{"formula": "Ta on Ir's site in amorphous Ir45Ta55", "case": "mean over sites", "xc": "PBEsol on r²SCAN geometries", "remark": "the same calculation in r2SCAN missed its lab check; a learned potential made the glass; some hops end in hardly any well; only 1 site gave a value; sites were chosen for an easy hop of the host's atom", "ΔQ relative to Ir self-diffusion (ΔE_m − E_b, vacancy mechanism, E_b > 0 for attraction) [eV]": -0.43}
{"formula": "Nb_Ir in a-Ir45Ta55", "case": "sample mean, one value per site", "xc": "PBEsol on r²SCAN geometries", "remark": "the same calculation in r2SCAN missed its lab check; a learned potential made the glass; some hops end in hardly any well; some hops differ from the host atom's; only 1 site gave a value; sites were chosen for an easy hop of the host's atom", "ΔQ relative to Ir self-diffusion (ΔE_m − E_b, vacancy mechanism, E_b > 0 for attraction) [eV]": -0.55}